First-principles data

SOGGA11 run on Cu₃Zn (C2/m, monoclinic), neutral Zn-site vacancy, 32-atom cell finished: density of states within about 0.4 eV of the Fermi energy = 0.286 states/eV per atom
r²SCAN+SOC run on AuCu I, Ag substituting for Au, 1 in 16 finished: density of states within about 0.4 eV of the Fermi energy = 0.270 states/eV per atom
v2-sregTM run on Au₄PdY (R3m, rhombohedral) finished: density of states within about 0.4 eV of the Fermi energy = 0.429 states/eV per atom
r2SCAN run on InNi₄U (F4̄3m, cubic), Pb substituting for In, 1 in 4 finished: density of states within about 0.4 eV of the Fermi energy = 1.030 states/eV per atom, highest spin moment of any atom = 1.569 μ_B
HSE06 run on IrRu₅V₂ (Amm2, orthorhombic) finished: density of states within about 0.4 eV of the Fermi energy = 0.892 states/eV per atom
BEEF-vdW run on Au₄Ca₂SnZn₃ (P4̄m2, tetragonal), neutral Ca on the Zn site (5-fold site), 30-atom cell finished: density of states within about 0.4 eV of the Fermi energy = 0.400 states/eV per atom
WC run on Al₃GaPd₄ (R3, rhombohedral), neutral Pd on the Ga site, 32-atom cell finished: density of states within about 0.4 eV of the Fermi energy = 0.359 states/eV per atom
r2SCAN run on CN₄Nb₈ (P4/mmm, tetragonal), Cl substituting for C, 1 in 4 finished: density of states within about 0.4 eV of the Fermi energy = 0.571 states/eV per atom
PBEsol run on Nb₂Rh₃Ta (P4/mmm, tetragonal) finished: density of states within about 0.4 eV of the Fermi energy = 0.794 states/eV per atom
HISS run on AuGa₃V₁₂ (Pmmm, orthorhombic), neutral vanadium-site vacancy (site 3 of 5), 32-atom cell finished: density of states within about 0.4 eV of the Fermi energy = 0.735 states/eV per atom
HSE06 run on C₃Nb₂Ta₃Ti (P3m1, trigonal), W substituting for Ta (site 1 of 3), 1 in 12 finished: density of states within about 0.4 eV of the Fermi energy = 0.317 states/eV per atom
HSE06 run on AsAuC₂Ti₄ (P6̄m2, hexagonal) finished: density of states within about 0.4 eV of the Fermi energy = 0.492 states/eV per atom
r²SCAN+D3(BJ) run on Ge₂TiZr₂ (P4/mbm, tetragonal), neutral Ti-site vacancy, 30-atom cell finished: density of states within about 0.4 eV of the Fermi energy = 0.715 states/eV per atom
MS-PBEl run on AlCo₂Si₂ (P3̄m1, trigonal), As substituting for Co, 8.33% As finished: density of states within about 0.4 eV of the Fermi energy = 0.276 states/eV per atom
TM run on L12 MnNi₃ (Pm3̄m, cubic), Pb substituting for Mn, 1 in 8 finished: density of states within about 0.4 eV of the Fermi energy = 0.858 states/eV per atom, spin polarization ratio near the Fermi energy = -5.34 %, net magnetic moment of the simulation cell (spin only) = 37.5 μ_B, highest spin moment of any atom = 3.435 μ_B
r²SCAN+SOC run on GeLa₃Pt₃ (P1̄, triclinic) finished: density of states within about 0.4 eV of the Fermi energy = 0.695 states/eV per atom
r2SCAN run on RhAuCu4 (F-43m) finished: density of states within about 0.4 eV of the Fermi energy = 0.426 states/eV per atom
HSE06 run on NiPtSi₈Ti₆ (Pm, monoclinic), neutral Ti-site vacancy (site 2 of 6), 32-atom cell finished: density of states within about 0.4 eV of the Fermi energy = 0.407 states/eV per atom
PBEsol run on Al₃Co₃Cu₂Ta (Amm2, orthorhombic) finished: density of states within about 0.4 eV of the Fermi energy = 0.647 states/eV per atom
PBEsol run on CaCu2Zn9 (P6/mmm) finished: density of states within about 0.4 eV of the Fermi energy = 0.257 states/eV per atom
r2SCAN run on MoTa₈ (I4/mmm, tetragonal), neutral H interstitial defect, 27-atom cell finished: density of states within about 0.4 eV of the Fermi energy = 1.091 states/eV per atom
vdW-DF-C09 run on Cr₄Ir₅V (P4/mmm, tetragonal) finished: density of states within about 0.4 eV of the Fermi energy = 1.026 states/eV per atom
LDA run on Al4Ti3C6 (R-3m) finished: density of states within about 0.4 eV of the Fermi energy = 0.176 states/eV per atom
WC run on Sc₃Se₂Si (Immm, orthorhombic) finished: density of states within about 0.4 eV of the Fermi energy = 0.357 states/eV per atom